First-principles data

compound, system, method, remark, result
"unsupported monoclinic θ-Al2O3(100) film (C2/m, 6 cation layers)", "N-substituted ending, 1 replacements of 3 O by 2 N per face per 33 Å² cell, 2×1, hkl relative to a 11.8 Å × 2.9 Å × 5.6 Å cell", one-shot HSE06 on r2SCAN+rVV10 orbitals and geometries, not checked against measurements; the k-mesh can miss a band edge, E_vac − E_VBM averaged over both surfaces 6.97 eV; mean of the top- and bottom-surface EAs 3.39 eV; calculated E_gap (counting any surface states) 3.58 eV
"hydroxylated monoclinic HfO2(-111), with 2.3 terminal OH and 2.3 bridging OH per nm²", "O atom (in C3NiO3; bonded to C; one of 3 alike) of the adsorbed product of the step Ni(CO)4 → Ni(CO)3* + CO, coverage 0.76 per nm²", r2SCAN ΔSCF on r2SCAN+rVV10 geometries, "its lab check passed, but had no case like this; the product may have lower forms", O 1s BE shift from the substrate line (initial-state part only) 2.50 eV